| Crystal | Case | Theory | Remark | Result |
|---|---|---|---|---|
| ferroelectric o-phase (Pca21) ZrO₂ (111) layer between two grounded Ru (0001) contacts | 8 cation planes thick, hcp Ru strained to fit the film, abrupt single-domain model, polarization counted from cubic fluorite, planes counted from the interface that the polarization points away from | r2SCAN+rVV10 | not checked against measurements | out-of-plane polar cation-anion offset in cation plane 7 0.18 Å; out-of-plane polar cation-anion offset in cation plane 8 0.23 Å |
| VN(001)/P4mm-KNbO₃(001)/VN(001) capacitor under short-circuit boundary conditions | 16 cation planes thick, ending in NbO2 below and KO above, rock-salt VN strained to fit the film, started as one domain, polarized away from the top interface, planes counted from the interface that the polarization points away from | r2SCAN+rVV10 | not checked against measurements | out-of-plane polar cation-anion offset in cation plane 7 0.11 Å; out-of-plane polar cation-anion offset in cation plane 8 0.16 Å; out-of-plane polar cation-anion offset in cation plane 9 0.10 Å; out-of-plane polar cation-anion offset in cation plane 10 0.15 Å; out-of-plane polar cation-anion offset in cation plane 11 0.09 Å; out-of-plane polar cation-anion offset in cation plane 12 0.13 Å |
| short-circuited Ir(001)/PbTiO₃(001)/Ir(001) capacitor with a tetragonal P4mm film | 16 cation planes thick, ending in TiO2 below and PbO above, fcc Ir strained to fit the film, abrupt single-domain model, polarized away from the top interface, planes counted from the interface that the polarization points away from | r2SCAN+rVV10 | not checked against measurements | out-of-plane polar cation-anion offset in cation plane 7 0.33 Å; out-of-plane polar cation-anion offset in cation plane 8 0.26 Å; out-of-plane polar cation-anion offset in cation plane 9 0.33 Å; out-of-plane polar cation-anion offset in cation plane 10 0.26 Å; out-of-plane polar cation-anion offset in cation plane 11 0.32 Å; out-of-plane polar cation-anion offset in cation plane 12 0.25 Å |
| a shorted capacitor of wurtzite ZnO (0001) between W(110) electrodes | 8 cation planes thick, bcc W strained to fit the film, single domain, planes counted from the interface that the polarization points away from | r2SCAN+rVV10 | not checked against measurements; an interface reacted | out-of-plane polar cation-anion offset in cation plane 7 0.61 Å; out-of-plane polar cation-anion offset in cation plane 8 0.10 Å |